Calculated properties

Formula, Theory, Remark, Result
amorphous Sb22Te49Se29, r2SCAN+rVV10, a learned potential made the glass, density 5.556 g/cm³; Young's modulus 18.7 GPa; mean coordination 2.43; mean bond length 2.757 Å; formation energy -0.0162 eV/atom
amorphous SiO1.43N0.38, r2SCAN with HSE06's shift, a learned potential made the glass, theoretical Tauc gap 5.77 eV; refractive index at 633 nm 1.566
amorphous 84.4SiO2–11B2O3–4.6Al2O3 (mol%), r2SCAN+rVV10, a learned potential made the glass, density 2.189 g/cm³; Young's modulus 54.9 GPa; mean coordination of the cations 3.80; mean bond length 1.590 Å; formation energy -2.89 eV/atom
amorphous Zn62Sn21Si17 oxide, r2SCAN with HSE06's shift, a learned potential made the glass, refractive index at 633 nm 1.926
amorphous 25.9La2O3–51.9ZrO2–22.2Al2O3 (mol%), r2SCAN with HSE06's shift, a learned potential made the glass, theoretical Tauc gap 5.49 eV; refractive index at 633 nm 1.996
amorphous 51.5Al2O3–30.3SiO2–18.2HfO2 (mol%), r2SCAN+rVV10, a learned potential made the glass, density 3.904 g/cm³; Young's modulus 142 GPa; mean coordination of the cations 4.73; mean bond length 1.833 Å; formation energy -3.22 eV/atom
amorphous Si53N39O8 at 2.537 g/cm³, DFT-r2SCAN, a learned potential made the glass, static dielectric constant 9.79
amorphous Si77Ca23 oxide, r2SCAN with HSE06's shift, a learned potential made the glass, theoretical Tauc gap 6.80 eV; refractive index at 633 nm 1.555
amorphous Ag24Ge5Sb5Se66, r2SCAN+rVV10, a learned potential made the glass, density 5.778 g/cm³; Young's modulus 28.0 GPa; mean coordination 3.57; mean bond length 2.621 Å; formation energy -0.0406 eV/atom
amorphous 71.8TiO2–28.2Al2O3 (mol%), DFT-r2SCAN, a learned potential made the glass, static dielectric constant 18.8
amorphous 41.7La2O3–48.5ZrO2–9.8Ta2O5 (mol%), DFT-r2SCAN, a learned potential made the glass, static dielectric constant 23.4
amorphous 27.5La2O3–55.1SiO2–17.4Y2O3 (mol%), DFT-HSE06, a learned potential made the glass, theoretical gap with tail states 5.55 eV